MoSi$_2$(10$\bar{1}$1) surface reaction SiBrI$_3$* → SiI$_3$* + Br* (hexagonal crystal structure, Si-terminated slab) | optB88-vdW//rev-vdW-DF2 (remark: the same calculation in rev-vdW-DF2 missed its lab check) | transition-state energy relative to the adsorbed reactant 0.71 eV | transition-state level on the energy profile, with the gas-phase reactant as zero -0.15 eV
reaction Co(iPr-amd)2* → Co(iPr-amd)* + iPr-amd* on Si-terminated CoSi2(111) precovered with 0.7 iPr-amd per nm², 1.49 nm² cell, iPr-amd: N,N'-diisopropylacetamidinate | optB88-vdW//rev-vdW-DF2 (remark: the same calculation in rev-vdW-DF2 missed its lab check on clean surfaces' barriers; a lower path may have been missed; only an estimate, as no saddle converged) | transition-state energy relative to the adsorbed reactant 1.86 eV | transition-state level on the energy profile, with the gas-phase reactant as zero -0.09 eV